## CdNiF4 [Cmmm]
PET-OMat-S (machine-learned potential) results
arithmetic mean of the Voigt and Reuss shear moduli: 28.77 GPa
VRH Young's modulus: 78.00 GPa
Poisson's ratio (Voigt–Reuss–Hill average): 0.356
longitudinal sound velocity vl (polycrystalline): 5.080 km/s
transverse sound velocity vt of the polycrystalline aggregate: 2.404 km/s
Debye temperature from elastic constants: 336.2 K

## YCu4Al2 [I4/mmm]
PET-OMat-S (machine-learned potential) results
arithmetic mean of the Voigt and Reuss shear moduli: 55.27 GPa
VRH Young's modulus: 141.2 GPa
C11: 193.4 GPa
C12: 75.85 GPa
C13: 48.13 GPa
C33: 222.1 GPa